Calculated properties

At the HISS level, a Si vacancy with added 4 H near the interface of SiO2 on the polar faces of 4H-SiC (0.7 Å into the 4H-SiC from interface 1, the Si face, (0001), of 4H-SiC against SiO2) (remark: one site in one model; a metastable level in HSE06; a broken-symmetry spin state; its depth differs with its charge; the same calculation in HSE06 missed its lab check) shows a thermodynamic transition level ε(+2/+1) relative to the 4H-SiC valence band maximum of 1.31 eV.